* oxygen interstitial near the heterointerface of an amorphous SiO2 film on amorphous InGaZnO4, 1.8 Å from interface 1 in a-SiO2, bonded to 2 Si for q = +2 and to 2 Si for q = -2: HISS (remark: one site in one model; a metastable level in HSE06; includes a wider rearrangement of the stack; the defect moves or rebonds away from this site; not converged with the cell's size; the same calculation in HSE06 missed its lab check) transition level above valence band of amorphous InGaZnO4 (+1/0) 1.14 eV